DFT results

We ran r2SCAN shifted to the HSE06 gap on monoclinic SrTi2O5 (space group C2) and found that its onset of direct absorption at 1 per μm is 4.38 eV, its calculated onset above band gap is 0.83 eV, its onset of direct absorption at 10 per μm is 4.85 eV, its direct absorption at 589 nm is 0.00 per μm and its efficiency of an ideal solar cell 0.5 μm thick by direct absorption is 0.0 %.
When KNiPaTe3 (space group P21/m) is calculated with r2SCAN+rVV10, the magnetisation is 0.005 T and the spin polarisation at Fermi level is 70 %.